Q: What does GGA-PBE give for a (110) slab of ordered W0.5Mo0.5 (space group P4/mmm) (4.5 Å thin film)?
A: The avg. NN distance rNN is 2.578 Å, the geometric slab thickness excluding atomic radii is 2.122 Å and the shortest interatomic distance is 2.568 Å.

Q: What does MACE-MPA-0 (machine-learned potential) give for BInP2 (space group R3m) (remark: without LO-TO splitting)?
A: The maximum zone-center phonon frequency (no LO-TO splitting) is 596 cm-1.

Task: estimate the PBE+D3(BJ) result for a 2D sheet of SSeW (space group R3m) (layer count 2).
Answer: avg. NN distance rNN 2.454 Å, geometric thickness (center to center of the outermost atoms) 9.475 Å and mean spacing of neighbouring layers 6.213 Å

Task: estimate the PBE+D3(BJ) result for a 2D sheet of SSeZr (space group P3m1) (layer count 2).
Answer: avg. NN distance rNN 2.598 Å, geometric thickness (center to center of the outermost atoms) 8.956 Å and mean spacing of neighbouring layers 5.904 Å

Q: What does GGA-PBEsol give for the (10-10) surface of wurtzite CdTe (space group P63mc) (15.8 Å film)?
A: The ionization potential (IP) is 5.25 eV.
Experiment gives CdTe (F-43m) an ionisation energy of 5.7 eV.

Task: estimate the GGA-PBEsol result for the (010) surface of NbW2Mo3 (space group Amm2) (4.5 Å film).
Answer: N(E) within ~0.2 eV of EF 1.120 states/eV per atom

Q: What does GGA-PBEsol give for a (001) slab of Al (8.0 Å thin film) (remark: doubtful)?
A: The N(E) within ~0.2 eV of EF is 0.474 states/eV per atom.

Task: estimate the PBE+D3(BJ) result for a (100) slab of Mg2O8Sn3 (space group C2/m) (4.9 Å thin film).
Answer: ionization potential (IP) 6.05 eV

Task: estimate the PBE+D3(BJ) result for a neutral Te vacancy (V_Te) in S2SeTeZr2 (space group P3m1) (supercell of 24 atoms).
Answer: N(E) within ~0.4 eV of EF 0.465 states/eV per atom

Q: What does r²SCAN give for a (010) slab of NiPt3Si4 (space group P21/m) (7.1 Å thin film)?
A: The avg. NN distance rNN is 2.305 Å, the geometric slab thickness excluding atomic radii is 5.410 Å and the shortest interatomic distance is 2.182 Å.

Task: estimate the LDA result for ordered Mo0.5W0.5O3 (space group P4mm) (remark: doubtful: the cell and its end members may not have kept one structure).
Answer: excess enthalpy over a mechanical mixture of P4/nmm WO3 and P4/nmm MoO3 3.101 meV per atom

Q: What does AM05 give for a neutral Ge vacancy (V_Ge) (site 6 of 6) in CGe3 (space group P3m1) (in the carbon-rich limit, using a cell of 32 atoms) (remark: doubtful: it includes the strain energy of another functional's geometry)?
A: The energy of formation is 0.19 eV.

Task: estimate the GGA-PBEsol result for the neutral Si self-interstitial (Si_i) in ordered Ge0.25Si0.75 (space group Cmcm) (supercell of 32 atoms).
Answer: displacement d_max of the most displaced host atom 0.121 Å

Q: What does GGA-PBE give for Ge2O8SiSn (space group Pm)?
A: The theoretical bandgap is 1.06 eV.

Q: What does vdW-DF-cx give for a (100) slab of ordered Hf0.5Ti0.5Si (space group Pmn21) (5.5 Å thin film)?
A: The work function is 3.78 eV.

Task: estimate the GGA-PBEsol result for a Sb dopant on a P site (Sb_P) (next to 2 Al and 2 In) in AlGaInP3 (space group Imm2) (sublattice concentration 1/15).
Answer: theoretical largest energy gap near the Fermi level 1.297 eV and theoretical highest occupied to lowest unoccupied eigenvalue gap 1.297 eV

Task: estimate the SevenNet-l3i5 (machine-learned potential) result for NbO4Y (space group P2/c).
Answer: formation energy per atom -3.08 eV atom⁻¹

Task: estimate the PET-MAD-S 1.6+D3(BJ) (machine-learned potential) result for Cd2GeS8SiZn2 (space group C2/m).
Answer: bulk elastic modulus 84 GPa

Task: estimate the GGA-PBEsol result for a (010) slab of ordered PtSe0.5Te1.5 (space group Cm) (6.0 Å thin film).
Answer: work function 5.02 eV

Q: What does GGA-PBEsol give for TiSiO4 (space group Cmmm) (remark: doubtful)?
A: The lowest optical phonon frequency at Γ (imaginary shown as negative) is 91.66 cm-1, the one-third of the trace of the high-frequency dielectric tensor is 5.740 and the static refractive index n(0) averaged over directions is 2.396.

Q: What does GFN1-xTB (tight binding) give for In2Ga3AlP6 (space group Pm)?
A: The polycrystalline transverse sound velocity is 2.923 km s⁻¹ and the elastic-constant Debye temperature TD is 340.6 K.

Q: What does GGA-PBEsol give for a (001) slab of MnP (space group Pnma) (8.7 Å thin film) (remark: doubtful)?
A: The work function is 5.06 eV.

Q: What does GGA-PBEsol give for a (100) slab of AlCoRu (space group I4mm) (7.1 Å thin film)?
A: The near-EF spin polarization is -20.59 % and the maximum spin magnetic moment on a single atom is 1.417 μ_B.

Q: What does GGA-PBEsol give for the (010) surface of beta-ZrSi (space group Cmcm) (9.9 Å film)?
A: The work function is 3.26 eV.

Task: estimate the GGA-PBEsol result for the neutral Ti self-interstitial (Ti_i) in C2SiTi (space group P3m1) (supercell of 36 atoms) (remark: doubtful).
Answer: total magnetization of the cell 0.145 μ_B and maximum spin magnetic moment on a single atom 0.064 μ_B

Q: What does GGA-PBE give for a (010) film of Fe2Co (about 8 Å thick ({110} on the underlying cubic axes), with Mn for the outermost Fe)?
A: The net magnetization is 2.47 Bohr magnetons per atom.

Task: estimate the GGA-PBEsol result for O substituting for C (site 1 of 3) in Nb2CN (space group Pm) (1 in 6).
Answer: N(E) within ~0.4 eV of EF 0.393 states/eV per atom

Q: What does PET-OMat-S (machine-learned potential) give for an Ag dopant on a Pd site (Ag_Pd) in Co3Pd (space group Pmm2) (sublattice concentration 1/8)?
A: The substitution energy E_sub is 1.08 eV.

Task: estimate the r²SCAN result for a neutral Cd-on-Zn antisite (Cd_Zn) (site 1 of 2) in CdMg3O6Zn2 (space group P3m1) (supercell of 36 atoms).
Answer: average outward movement of the atoms coordinating the defect site 0.187 Å and displacement d_max of the most displaced host atom 0.198 Å

Q: What does BLYP give for the (11-20) surface of TaS (space group P-6m2) (4.9 Å film) (remark: doubtful: it includes the strain energy of another functional's geometry)?
A: The γ_surf is 0.44 J m⁻².

Q: What does GGA-PBE give for a (110) slab of AgRu3 (space group P4/mmm) (5.7 Å thin film)?
A: The theoretical bandgap is 0.00 eV.

Q: What does GGA-PBEsol give for a Sb dopant on a Sn site (Sb_Sn) in α-SSn (space group Pnma) (sublattice concentration 1/16) (remark: doubtful: it relaxed to a cell whose proportions differ from the given one's by over 8%)?
A: The theoretical highest occupied to lowest unoccupied eigenvalue gap is 0.000 eV.